Simulation summary

| Compound | Space group | Case | Theory | Remark | Result |
|---|---|---|---|---|---|
| zinc-blende gallium arsenide | - | As-vacancy-assisted migration of As-site Se, path: the lowest for long-range travel, charge +2 | DFT (PBEsol) | the pair may not be bound; a rival form or path lies close; the same calculation in r2SCAN missed its lab check | pressure derivative of the migration barrier, dE_m/dP 8.6 Å^3; minimum ∂Em/∂ε_biax over orientations, (001) plane, tensile strain positive -130 meV/%; highest slope of migration energy vs. tensile biaxial strain in the (001) plane among hop orientations 124 meV/%; minimum strain derivative of the migration barrier over orientations, uniaxial stress along [110] (tensile strain positive) -99 meV/%; (∂Em/∂ε)_max over orientations, uniaxial stress along [110], tension positive 61 meV/% |
| perovskite-type BaTiO3 co-doped on the Ti sublattice with 1 Al and 1 Nb per 8 formula units | - | minimum-energy configuration among those examined, no residual stress, sp. gr. Cm | r2SCAN+rVV10 | not checked against measurements | normalised weight w_O at the valence band edge 0.99; fractional contribution of titanium to the conduction band edge 0.69; fractional contribution of niobium to the conduction band edge 0.21; fractional contribution of oxygen to the conduction band edge 0.09 |
| (11-20)-oriented 180° domain wall in Al0.667Mg0.167Hf0.167N with the wurtzite structure | - | armchair polarity-inversion boundary, single sample of random alloy occupancy over 240 sites | LDA on r2SCAN+rVV10 geometries | not checked against measurements | DW energy 247 mJ/m²; mean domain-wall motion barrier (rigid planar wall, one step) 148 mJ/m² |
| diamond cubic Si | Fd-3m | Sn on Si's site next to interstitial Co, charge +1, spin 1, about C2v symmetry, nucleus: Si with 4 Si at 2.35 to 2.36 Å, 4.53 Å from the atom with the most spin, mean of 4 alike | r2SCAN on HSE06 geometries | the isotropic part lacks core polarization | A_iso(²⁹Si) -4.91 MHz; anisotropic HF interaction constant b for ²⁹Si (defined by A∥ = a + 2b) -0.80 MHz |
| a-SiO2 (4.1 OH/nm²) | - | band of the umbrella of CH3 bonded to O (3 modes per cell) at the reacting site before the step O-H* + O-Hf(OMe)3* → (O)2Hf(OMe)2* + MeOH (earlier: Hf(OMe)4 monomer binds at O-H and loses OMe as MeOH), computational cell 1.5 nm² in area | r2SCAN+rVV10 | such values missed their lab check in r2SCAN+rVV10; one small patch, and a learned potential made the glass | intensity-weighted centroid of the harmonic frequencies 1467 cm⁻¹; harmonic frequency of the deuterated isotopologue (D replacing H) 1102 cm⁻¹ |
| ordered Hf0.5Zr0.5O2 | Pc | Y-Ta pair (Y_Zr–Ta_Hf), polar orthorhombic phase, Hf and Zr in alternate (001) planes, charge +1, spin 1/2, about C1 symmetry, nucleus: Hf with 7 O at 2.05 to 2.21 Å, 2.16 Å from the atom with the most spin | r2SCAN on HSE06 geometries | a lower, rearranged state exists | Voronoi spin population of the atom -0.016 electrons |
| titanium disilicide | Fddd | zinc atoms randomly occupying silicon lattice sites, Si-site fraction 4%, overall site fraction 2.9/100 | r2SCAN on PBEsol geometries | - | N(EF) 0.40 states/(eV atom) |
| distorted cubic TaN(100) without adsorbates | - | C atom (bonded to H and 2 C; C-C 1.40 to 1.46 Å) of intact adsorbed Pt(MeCp)Me3, surface concentration Γ = 0.65 nm⁻² | r2SCAN on r2SCAN+rVV10 geometries | the thin slab distorts; the surface is metastable, as it has a lower form; partly dissociated, with a bond stretched by over 18% | atoms-in-molecules (AIM) charge on C in the ground state -0.07 e; Bader charge on C in the core-hole state, including the charge of the hole -1.24 e; gain in QTAIM electron population of the adsorbate due to the core hole (exaggerates the charge transfer) 0.65 |
| aqueous-phase oxidation by H2O2 of the Si-H bond in silicon modeled as a Si(SiH3)3-H cluster | - | 1 additional explicit water molecule(s), etchant 1 mol/L, stepwise oxidation | DLPNO-CCSD(T)/CBS//B3LYP-D4 plus ωB97M-V/SMD solvation | this method missed its lab check | free energy of activation ΔG_act (25 °C, max. rise from reactants or any prior minimum) 165.5 kJ/mol; log10 of the per-bond transition state theory rate in s⁻¹ at 25 °C in 1 M etchant -16.2 |
| the gas-phase reaction Hf(MeCp)2(CH3)2 + HOSiH2OSiH2OH → Hf(OSiH2OSiH2OH)(MeCp)2(CH3) + CH4 | - | path: direct proton transfer from the second OH; second reactant: a molecular model of a pair of neighbouring silanols; surface modeled: silica | transition-state theory with Eckart tunneling on PW6B95-D3(BJ)//ωB97X-D3(BJ) | not checked against measurements | base-10 logarithm of the limiting high-pressure rate constant k∞ in cm³ molecule⁻¹ s⁻¹ at 100 °C -18.4; base-10 logarithm of the limiting high-pressure rate constant k∞ in cm³ molecule⁻¹ s⁻¹ at 200 °C -18.3; base-10 logarithm of the limiting high-pressure rate constant k∞ in cm³ molecule⁻¹ s⁻¹ at 300 °C -18.3; base-10 logarithm of the limiting high-pressure rate constant k∞ in cm³ molecule⁻¹ s⁻¹ at 400 °C -18.2 |
| Si0.5Ge0.5(100)-(2×1), with one Cl on each dimer atom | - | etch step (*Ge)(*Si)GeCl2 + H(g) → (*Si)GeHCl2 + *Ge• (H• breaking the Ge-Ge back bond; once the site has reacted with 1 Cl2), at a site with one Ge that starts bonded to Cl at 2.18, Cl at 2.27, Si at 2.44 and Ge at 2.52 Å, whose 2.52 Å bond breaks, 1.22 nm² cell | HSE06-D3(BJ)//r2SCAN+rVV10 with a ωB97M-V cluster correction | r2SCAN+rVV10 missed its lab check on barriers; includes the strain of a crowded layer; its electronic state is in doubt; one random arrangement of the alloy; other bonds change too; semilocal DFT tends to lower or remove radicals' barriers; the saddle may be that of another motion | ΔE‡ from an intermediate 0.31 eV; TS energy relative to isolated reactants 0.16 eV; Ea,rev 2.08 eV; overall barrier height (largest energy of any state relative to any preceding state) 0.31 eV |
| HfO2/SiO2 on Si0.75Ge0.25(001) pseudomorphically strained to Si | - | Si atom (bonded to 2 O at 1.61 to 1.89 Å, 1 S at 2.06 Å and 1 Si at 2.35 Å; bonded to the added S; at the Si0.75Ge0.25/SiO2 interface at the channel's upper face) at a Si dangling bond (backed by one Ge, one O and one Si) with added S (charge +1; at the Si0.75Ge0.25/SiO2 interface at the channel's upper face) in a stack | hybrid DFT (HSE06) | one small model of the interface; the alloy is an ordered stand-in; the defect has rebonded away from its first site | Si IAO charge (ground state) 1.06 e |
| B substituting for Si at the coincidence CoSi2–w-AlN interface (Si-terminated CoSi2(111), N-terminated AlN(000-1)) | - | ground-state solute site, one solute per 1.10 nm² of interface, lattice-matched at 9:13 surface cells with a 13.9° twist, AlN strained by 0.7% and 0.7% | DFT (r2SCAN) | an idealized interface, with no sites tried inside the AlN | minimum B-N distance from the solute 1.42 Å; minimum B-Co distance from the solute 1.81 Å; Bader charge of the B solute 0.53 e; V_Voronoi of the B solute 11.9 Å^3 |
| bare Al(111) substrate | - | ordered monolayer of the alcohol C12H26O (R-OH → RO* + ½ H2, R = dodecyl), 3.63 molecules/nm², 1 per cell | rev-vdW-DF2 | not checked against measurements | work function Φ of the uncoated substrate 4.30 eV |
| the reactant complex of the gas-phase ligand exchange W(CH3)2F4 + Al(CH3)3 → W(CH3)3F3 + Al(CH3)2F | - | singlet | ωB97X-D3(BJ) | - | ΔS(298 K, 1 bar) relative to separated reactants -169.9 J/(mol K); net Hirshfeld charge on the first reactant moiety 0.29 e |
| gallium zinc oxide (amorphous, 2 Ga per 1 Zn) | - | O atom (bonded to 2 Ga and 1 Zn; 3.66 Å from the defect) at interstitial H (charge +1; as a hydroxyl; nearest metals Zn at 2.3 Å, Ga at 2.4 Å, Zn at 2.5 Å, Ga at 2.7 Å and Ga at 3.2 Å) | LAK on r2SCAN geometries | such values missed their lab check; a learned potential made the glass; includes a lasting rearrangement of the glass | ¹⁷O NMR quadrupolar coupling parameter C_Q 4.40 MHz |